{"formula": "La at the coincidence interface of Cu(111) with bcc Ta(110)", "case": "one solute atom per 0.78 nm², matched at 14:10 surface cells, rotated by 10.2°, Ta strained by 3.1% and -2.7%", "xc": "GGA-PBEsol", "remark": "the same calculation in r2SCAN missed its lab check; an idealized interface, with no sites tried inside the Ta; the conductor would break within itself first", "Rice-Wang change in the work of separation per solute atom (negative if embrittling) (solute on the Ta fracture surface) [eV]": -1.89}
{"formula": "a-InGaO (In:Ga = 1:1)", "case": "Ga atom (bonded to 4 O; 2.42 Å from the defect) at interstitial H (charge +1; as a hydroxyl; nearest metals Ga at 2.4 Å, In at 2.6 Å, In at 2.6 Å, In at 2.7 Å and In at 2.9 Å)", "xc": "r²SCAN", "remark": "such values missed their lab check; a learned potential made the glass", "quadrupole coupling C_Q of ⁷¹Ga [MHz]": 11.3, "field-gradient asymmetry η": 0.86}
{"formula": "gaseous TiH2Cl2", "case": "name: dichlorodihydridotitanium", "xc": "binary-encounter-Bethe (BEB) theory on G0W0 levels//ωB97X-D3(BJ)", "remark": "not checked against measurements", "electron-impact ionization rate coefficient (Maxwellian electrons, kT = 2 eV) [m³/s]": 1.8e-16, "electron-impact ionization rate coefficient (Maxwellian electrons, kT = 3 eV) [m³/s]": 1.9e-15, "electron-impact ionization rate coefficient (Maxwellian electrons, kT = 5 eV) [m³/s]": 1.4e-14, "electron-impact ionization rate coefficient (Maxwellian electrons, kT = 10 eV) [m³/s]": 7.8e-14}
{"formula": "surface reaction ZrF₂* + H* → ZrF* + HF* on D0₂₃-structured ZrAl₃(110) terminated by Al", "xc": "harmonic transition-state theory on rev-vdW-DF2", "remark": "this method missed its lab check on barriers; the saddle is only one stage's, and another may be higher; DFT didn't follow the whole path", "log10 of the forward rate constant in s⁻¹ (200 °C, per site at unit coverages)": -10.5, "log10 of the forward rate constant in s⁻¹ (300 °C, per site at unit coverages)": -6.2, "log10 of the forward rate constant in s⁻¹ (400 °C, per site at unit coverages)": -3.2, "log10 of the backward rate constant in s⁻¹ (300 °C, per site at unit coverages)": 11.0}